HSE06 gives monoclinic MgHg2S3 (Cm, #8) (Imm2 order) a ΔE vs. Cc order of -0.111 meV/atom.